First-principles data

Task: estimate the HSE06+D3(BJ) result for Sc2SiGeS6 in R3.
Answer: C13 13.91 GPa, C33 47.59 GPa, C44 13.61 GPa and isotropic Poisson ratio (VRH) 0.237

Task: estimate the optB88-vdW result for SrAg2Se2 in P-3m1, #164.
Answer: C13 38.02 GPa, C33 75.91 GPa, C44 14.72 GPa, isotropic Poisson ratio (VRH) 0.351, polycrystalline longitudinal sound velocity 3.532 km/s and transverse acoustic velocity vT in polycrystalline form 1.692 km/s

Q: What does PBEsol give for Mo2InC in R3m, #160?
A: The C13 is 130.7 GPa, the C33 is 332.4 GPa, the C44 is 98.05 GPa, the polarization-averaged intraband plasma energy is 4.881 eV, the basal-plane Drude plasma energy ħω_p is 5.505 eV and the ωp ∥ c is 3.295 eV.

Task: estimate the BEEF-vdW result for ordered Sr0.25Ca0.75S in P4/mmm, #123.
Answer: C13 21.49 GPa, C33 114.2 GPa, C44 31.33 GPa, isotropic Poisson ratio (VRH) 0.216, polycrystalline longitudinal sound velocity 6.002 km/s and transverse acoustic velocity vT in polycrystalline form 3.612 km/s

Q: What does PBEsol give for Sc2SbS in R3m, #160?
A: The C13 is 59.41 GPa, the C33 is 169.4 GPa, the C44 is 49.50 GPa, the polarization-averaged intraband plasma energy is 2.830 eV, the basal-plane Drude plasma energy ħω_p is 3.213 eV and the ωp ∥ c is 1.838 eV.

Q: What does PBEsol give for La2AsSe in P4/mmm?
A: The C13 is 19.75 GPa, the C33 is 189.3 GPa, the C44 is 25.30 GPa, the isotropic Poisson ratio (VRH) is 0.267, the polycrystalline longitudinal sound velocity is 4.520 km/s and the transverse acoustic velocity vT in polycrystalline form is 2.548 km/s.

Q: What does PBEsol give for NaLiZnSe2 in P3m1, #156?
A: The C13 is 17.80 GPa, the C33 is 53.72 GPa, the C44 is 17.32 GPa, the isotropic Poisson ratio (VRH) is 0.262, the polycrystalline longitudinal sound velocity is 3.950 km/s and the transverse acoustic velocity vT in polycrystalline form is 2.242 km/s.

Q: What does PBEsol give for MgNi2Al in P4/mmm, #123?
A: The C13 is 116.9 GPa, the C33 is 165.1 GPa, the C44 is 100.3 GPa, the isotropic Poisson ratio (VRH) is 0.314, the polycrystalline longitudinal sound velocity is 6.127 km/s and the transverse acoustic velocity vT in polycrystalline form is 3.191 km/s.